DFT results

| Crystal | System | Functional | Remark | Minimum segregation energy over all sites, relative to a substitutional site in bulk Cu (negative if bound) [eV] |
|---|---|---|---|---|
| Nb at the Cu(111)/TiN(111) coincidence interface with N-terminated TiN | 0.66 nm² of interface per solute atom, surface cell ratio 4:3, relative rotation 30°, residual TiN strain -2.4% / -2.4% | GGA-PBEsol | not checked against measurements; an idealized interface, with no sites tried inside the TiN; may depend strongly on the coverage; the two sides sheared, so it depends on the coverage | -2.57 |